DFT results

Q: What does r2SCAN+D3(BJ)+SOC give for Nb3ScTa5 in Imm2 (remark: doubtful: it includes the strain energy of another functional's geometry)?
A: The mixing enthalpy with respect to I4/mmm ScNb8 and I4/mmm ScTa8 is -5.417 meV per atom.